tetragonal TcMnSn4 (#97) / DFT-r2SCAN / largest atomic moment 3.53 μB / magnetisation 0.33 T / size of the spin polarisation at Fermi level 8 % / lead of parallel spins over the best other order 6.7 meV per magnetic atom
Na2NiFeO4 (I-4) / r2SCAN+U / volume 13.1 Å³ per atom